compound  space group  system  theory  remark  electron affinity [eV]
Cs2HgClBr3(100) surface  Immm  5.4 Å film  HSE  -  3.33
GaAl2P2Sb(100) surface  I-4m2  8.0 Å film  r²SCAN+SOC  -  4.13
Sn3ZnO4  Amm2  sheet, 2 layers  r²SCAN+D3(BJ)  doubtful  2.86
lutetium orthoaluminate perovskite(001) surface  -  10.2 Å film  HSEsol  -  2.31
Ga2SSeTe  Cc  (010) surface, 10.3 Å film  sX-LDA  -  4.44
Ta2S3(110) surface  P21/m  5.7 Å film  HSE03  doubtful: this k-mesh is coarse for a metal  4.40
InB2P2As(11-20) surface  P3m1  3.5 Å film  HSE  -  3.94
AsSe2  C2/m  sheet, 2 layers  PBEsol+D3  -  4.28
Cd3SnSe4(100) surface  I-42m  9.4 Å film  AM05  -  5.02
Ag2HgGeS3Te(010) surface  Cm  12.0 Å film  r²SCAN  -  4.78
barium zirconium oxide(11-20) surface  R-3c  8.9 Å film  HSE  -  1.78
BaMg2Bi2  I4/mmm  (101) surface, 17.6 Å film  revTPSS  -  3.83
SrSnO3  R-3c  (11-20) surface, 5.8 Å film  r²SCAN  -  3.44
TlF  -  (010) film, about 9 Å thick, with K for the outermost Tl  HSE  -  0.86
Sr2CoTcO6(100) surface  I4/m  8.2 Å film  r²SCAN  not the ground state  4.37
double perovskite NaBa2O6I(110) surface  -  11.7 Å film  PBEsol+D3  -  2.92